TiIrBi in F-43m, no. 216 / RPA@r2SCAN / enthalpy of formation -0.51 eV per atom
ScZrZn in P4/nmm, no. 129 / GGA-PBEsol / intrinsic resistivity at 300 K 53.5 uOhm cm
BeCd3STe3 in P3m1, no. 156 / r²SCAN / volume 30.0 Å3/atom
SrInO6I in P312, on the lattice of RaInO6I / r²SCAN / lowest zone-center optical phonon frequency (negative if imaginary) 69.51 cm-1 / mean electronic dielectric constant ε∞ 3.067 / n_avg (long-wavelength limit, mean over directions) 1.751
Ta6O in C2/m, -2.4% biaxial strain in the (001) plane / SevenNet-0 (machine-learned potential) / lowest zone-center optical phonon frequency (negative if imaginary) 37.56 cm-1
Mg2YPt2 in I4/mmm, no. 139 / GGA-PBEsol / enthalpy of formation -0.82 eV per atom
InCu in Cmcm / r²SCAN / calculated band gap Eg 0.00 eV
Ba2Ge in Fm-3m, no. 225 / HSE / calculated Eg^dir 0.374 eV / orientationally averaged effective hole mass (harmonic average) 0.550 m0